{"compound": "barium scandium oxide Ba5Sc6O14", "space_group": "Cmc2_1, #36", "system": "Mg-for-Sc substitution", "method": "the study of a defect (r2SCAN, against HSE06's band edges)", "defect formation energy (DFE) with EF at the center of the band gap, under defect-favoring growth conditions [eV]": -0.11}